* Rh3Ho2Si5 (space group Ibam): r²SCAN (remark: 4f moments left out) magnetic moment 0.00 μB/atom
* TeSeO4 (space group Ima2): DD-r²SCANH with spin-orbit coupling calculated band gap 4.97 eV
* BaMn2O4 (space group P21/m): r²SCAN+rVV10 largest atomic moment 3.23 μB, magnetisation 0.00 T, lead of parallel spins over the best other order -112 meV per magnetic atom
* NbZrC2 (space group R-3m): r²SCAN formation energy -0.84 eV/atom